Calculated properties

| Compound | Symmetry | System | Functional | Remark | Result |
|---|---|---|---|---|---|
| trigonal Ta2WNb3C3N3 | No. 157 | V_Ta (q = 0) defect, 36 atoms per supercell | PBEsol | doubtful: the average over energy may be far from the value at the Fermi level itself, and can even change the other way | DOS near EF (about ±0.4 eV) 0.359 states/eV per atom |
| delta′-NbN | No. 194 | - | SCAN | - | DOS near EF (about ±0.4 eV) 0.184 states/eV per atom |
| hexagonal TaMoSe4 | No. 187 | W_Mo defect, (0001)-oriented, in-plane biaxial strain of -0.75%, 1 of 4 sites doped | r2SCAN+rVV10 | - | DOS near EF (about ±0.4 eV) 0.348 states/eV per atom |
| Ni3PtSi4 | Pm | Co substituting for Ni (site 2 of 3), 1 in 12 | optB88-vdW | - | DOS near EF (about ±0.4 eV) 0.288 states/eV per atom |
| tetragonal Sr2TiNbO6 | No. 123 | Hf_Ti defect, 1-in-4 replacement | r2SCAN | - | DOS near EF (about ±0.4 eV) 0.224 states/eV per atom |
| cubic VFe2Sn | No. 225 | Sn_Fe (q = 0) defect, 32 atoms per supercell | r2SCAN | not the ground state; doubtful | DOS near EF (about ±0.4 eV) 0.744 states/eV per atom; spin polarization near EF -30.77 %; total spin magnetic moment of the cell 20.06 μ_B; maximum atom-resolved spin moment 2.005 μ_B |
| hexagonal NiCu9 | No. 187 | Ag_Cu defect (site 1 of 5), doped with 11.1% silver | PBEsol | - | DOS near EF (about ±0.4 eV) 0.464 states/eV per atom; total spin magnetic moment of the cell 0.085 μ_B; maximum atom-resolved spin moment 0.097 μ_B |
| tetragonal PbCaTa2O6 | No. 121 | N_O defect (2-fold site), doped with 8.33% nitrogen | PBE | - | DOS near EF (about ±0.4 eV) 0.303 states/eV per atom |